DFT results

1. bulk crystalline LaCl3 [P63/m], etch reaction LaCl3(s) + 3 H(Me2amd)(g) → La(Me2amd)3(g) + 3 HCl(g) (Me2amd = N,N'-dimethylacetamidinate): r2SCAN+rVV10 total reaction energy per atom removed 5.14 eV